Simulation summary

transition-state theory on HSE06-D3(BJ)//r2SCAN+rVV10 gives tetrakis(dimethylamido)hafnium adsorbed on a full inhibitor layer of butanoic acid (bound by nPrCOOH + OH* → C4H7O2* + H2O; 3.4 per nm²) on amorphous SiO2 with 4.1 OH per nm² (1.45 nm² cell) (remark: not checked against measurements; one patch of a glass that a learned potential made; the slab has a lower form; with estimated vibrations) an Arrhenius Ea for molecular desorption at 250 °C of 0.72 eV, a log10 of the rate coefficient for molecular desorption in s⁻¹ at 150 °C of 10.4 and a log10 of the rate coefficient for molecular desorption in s⁻¹ at 250 °C of 12.1.